Computed values

compound; space group; theory; formation energy [eV per atom]
Rb₃MgCo₂F₉; P4/mmm, No. 123; PBE+U; -2.92